According to HSE06 ΔSCF on r²SCAN+rVV10 geometries, a surface As atom (bonded to 2 Ga and In, and to Hf of the adsorbate; 0.5 Å below the adsorbate-free surface's top heavy atom) beside intact adsorbed HfCl4 on clean (110)-oriented In0.5Ga0.5As surface (θ = 0.69 nm⁻²) (remark: its lab check passed, but had no case like this; the alloy is an ordered stand-in; its calibration, in a metal, may not carry over) has a core-level As 3d5/2 binding energy (from the vacuum level of the adsorbate-free surface, calibrated to one measured line) of 45.80 eV.
At the r²SCAN ΔSCF on r²SCAN+rVV10 geometries level, a surface As atom (bonded to 2 Ga and As; 0.2 Å below the adsorbate-free surface's top heavy atom) beside reacted SiMe3(NMe2) (turned into C5H16NSi (with H from the slab, with no bond to the surface)) on GaAs(100)-(2×2), ending in As dimers with one H each (θ = 0.78 nm⁻²) (remark: its lab check passed, but had no case like this; its calibration, in a metal, may not carry over; other products may be lower) shows a core-level As 3d5/2 binding energy (from the vacuum level of the adsorbate-free surface, calibrated to one measured line) of 45.26 eV.